Simulation summary

formula	space group	theory	remark	energy of mixing from Ba2SnBiO6 and Sr2SnBiO6 in the Fm-3m structure [meV/atom]
cubic BaBiO6SnSr	No. 216	GGA-PBEsol	doubtful: the cell and its end members may not have kept one structure	2.283